Q: What does DFT-r2SCAN give for tetragonal BaCrNiAs2 (I-4m2, #119) (under 12 GPa) (remark: without LO-TO splitting)?
A: The highest optical phonon frequency at Γ is 335 cm⁻¹.

Q: What does DFT-PBEsol give for orthorhombic ordered Al0.5Ga0.5Sb0.25As0.75 (Pmm2, #25) ((001) in-plane biaxial strain of +0.75%) (remark: without LO-TO splitting)?
A: The highest optical phonon frequency at Γ is 363 cm⁻¹.

Q: What does PET-OMAD-S (machine-learned potential) give for Ge3Si5 (R3m) (-1.6% uniaxial strain along [0001]) (remark: without LO-TO splitting)?
A: The highest optical phonon frequency at Γ is 486 cm⁻¹.

Q: What does DFT-PBEsol give for tetragonal RbLiCdTe2 (I-4m2, #119) (remark: without LO-TO splitting)?
A: The highest optical phonon frequency at Γ is 278 cm⁻¹.

Task: estimate the DFT-r2SCAN result for tetragonal V2Ru3Zn (P4/mmm, #123) (remark: without LO-TO splitting).
Answer: highest optical phonon frequency at Γ 322 cm⁻¹

Task: estimate the DFT-r2SCAN result for rhombohedral LuInS2 (R3m, #160) (keeping the LuInSe2 lattice) (remark: without LO-TO splitting).
Answer: highest optical phonon frequency at Γ 263 cm⁻¹

Task: estimate the DFT-PBEsol result for tetragonal Hf2CrAuC (P4/mmm, #123) (under 4 GPa) (remark: without LO-TO splitting).
Answer: highest optical phonon frequency at Γ 814 cm⁻¹

Q: What does DFT-HSE06 give for monoclinic ScAg3As2O8 (C2/m, #12) (under 4 GPa) (remark: without LO-TO splitting)?
A: The highest optical phonon frequency at Γ is 892 cm⁻¹.